Q: What does r2SCAN give for a neutral zinc vacancy (next to 2 Co) in ZrCoZn4 (space group Pmma, #51) (24 atoms/cell)?
A: The maximum host-atom displacement Δr_max is 0.366 Å.

Q: What does r2SCAN give for neutral manganese on the cobalt site in CrMn2Co (space group P4/mmm, #123) (32 atoms/cell) (remark: doubtful)?
A: The maximum host-atom displacement Δr_max is 0.087 Å.

Q: What does r2SCAN give for a neutral tellurium interstitial in Y8ZnTe4Se3 (space group R-3m, #166) (32 atoms/cell)?
A: The maximum host-atom displacement Δr_max is 2.644 Å.

Task: estimate the r2SCAN result for a neutral Ag interstitial in rock-salt InAs (space group Fm-3m) (32-atom cell).
Answer: maximum host-atom displacement Δr_max 0.339 Å

Q: What does r2SCAN give for a neutral K vacancy in KH8N3 (space group C2221) (48-atom cell)?
A: The maximum host-atom displacement Δr_max is 0.598 Å.

Q: What does r2SCAN give for a neutral aluminum vacancy (site 1 of 5) in In3Al5N6P2 (space group P3m1, #156) (64 atoms/cell)?
A: The maximum host-atom displacement Δr_max is 0.304 Å.

Task: estimate the PBEsol result for a neutral Co vacancy (site 1 of 2) in NbCo2Sn (space group Pmma) (32-atom cell).
Answer: maximum host-atom displacement Δr_max 0.147 Å

Q: What does r2SCAN give for neutral platinum on the aluminum site in CaPtAl (space group Pbcm, #57) (24 atoms/cell)?
A: The maximum host-atom displacement Δr_max is 0.184 Å.

Task: estimate the r2SCAN result for a neutral Si interstitial in beta-Si3N4 (space group P63/m) (28-atom cell).
Answer: maximum host-atom displacement Δr_max 0.269 Å

Task: estimate the r2SCAN result for a neutral H interstitial in ZrCuGaGe (space group P4/nmm) (32-atom cell).
Answer: maximum host-atom displacement Δr_max 0.135 Å

Q: What does r2SCAN give for a neutral bismuth interstitial in Pd6AgBi (space group P4/mmm, #123) (32 atoms/cell)?
A: The maximum host-atom displacement Δr_max is 1.042 Å.

Task: estimate the r2SCAN result for a neutral tantalum vacancy (17-fold site) in Ta5Si3N (space group P63/mcm, #193) (36 atoms/cell).
Answer: maximum host-atom displacement Δr_max 0.114 Å

Q: What does r2SCAN give for a neutral indium interstitial in In6GaN7 (space group Imm2, #44) (28 atoms/cell)?
A: The maximum host-atom displacement Δr_max is 1.003 Å.

Q: What does r2SCAN give for a neutral iron vacancy in Sc5Fe2Cu (space group Fmmm, #69) (32 atoms/cell)?
A: The maximum host-atom displacement Δr_max is 1.018 Å.

Task: estimate the rVV10 result for the neutral hydrogen interstitial in CaGe3S4 (space group Pm, #6) (32 atoms/cell).
Answer: maximum host-atom displacement Δr_max 0.844 Å

Q: What does r2SCAN give for a neutral O interstitial in Sc5As4Se (space group Immm) (30-atom cell)?
A: The maximum host-atom displacement Δr_max is 0.399 Å.

Task: estimate the r2SCAN result for a neutral molybdenum interstitial in Ti7MoCN3 (space group Cm, #8) (36 atoms/cell).
Answer: maximum host-atom displacement Δr_max 1.002 Å

Task: estimate the r2SCAN result for neutral aluminum on the silver site (next to 6 Ag, 1 Al and 7 Mg) in Mg3Ag4Al (space group R-3m, #166) (32 atoms/cell).
Answer: maximum host-atom displacement Δr_max 0.051 Å

Q: What does r2SCAN+D3(BJ) give for a neutral selenium vacancy (site 3 of 8) in In6SSe8 (space group Cm, #8) (45 atoms/cell)?
A: The maximum host-atom displacement Δr_max is 1.262 Å.

Task: estimate the r2SCAN result for a neutral indium interstitial in CaLa3In12 (space group P4/mmm, #123) (32 atoms/cell).
Answer: maximum host-atom displacement Δr_max 1.188 Å

Q: What does r2SCAN give for the neutral hydrogen interstitial in TiHf2NbC4 (space group P2/m, #10) (32 atoms/cell)?
A: The maximum host-atom displacement Δr_max is 0.128 Å.

Q: What does r2SCAN give for the neutral copper interstitial in In5AlAs6 (space group R3, #146) (24 atoms/cell)?
A: The maximum host-atom displacement Δr_max is 0.196 Å.

Q: What does PBEsol give for a neutral molybdenum interstitial in MoZnInF6 (space group P312, #149) (27 atoms/cell)?
A: The maximum host-atom displacement Δr_max is 1.159 Å.

Q: What does PBEsol give for a neutral Ti interstitial in Ti4MnSe8 (space group I-4m2) (26-atom cell)?
A: The maximum host-atom displacement Δr_max is 2.136 Å.

Q: What does r2SCAN give for a neutral O interstitial in LiVO2 (space group I41/amd) (32-atom cell)?
A: The maximum host-atom displacement Δr_max is 0.494 Å.

Task: estimate the r2SCAN result for the neutral lithium interstitial in CsNaPb2Br6 (space group R3, #146) (30 atoms/cell).
Answer: maximum host-atom displacement Δr_max 1.038 Å

Task: estimate the r2SCAN result for a neutral gold interstitial in NaAuPbSe2 (space group P-1, #2) (30 atoms/cell).
Answer: maximum host-atom displacement Δr_max 0.589 Å

Q: What does r2SCAN give for a neutral O interstitial in Sr3IrN3 (space group P63/m) (28-atom cell)?
A: The maximum host-atom displacement Δr_max is 0.220 Å.

Q: What does r2SCAN give for a neutral H interstitial in LaPdGa (space group P-6m2) (36-atom cell)?
A: The maximum host-atom displacement Δr_max is 0.073 Å.

Q: What does r2SCAN give for neutral sulfur on the tellurium site (next to 2 Be) in Be2Hg2STe3 (space group Pmm2, #25) (32 atoms/cell)?
A: The maximum host-atom displacement Δr_max is 0.266 Å.

Task: estimate the PBEsol result for the neutral hydrogen interstitial in Ba3Sc2NbO9 (space group P-3m1, #164) (30 atoms/cell).
Answer: maximum host-atom displacement Δr_max 0.325 Å

Q: What does r2SCAN give for a neutral H interstitial in Fe4Pt3Pd (space group P4/mmm) (32-atom cell)?
A: The maximum host-atom displacement Δr_max is 0.040 Å.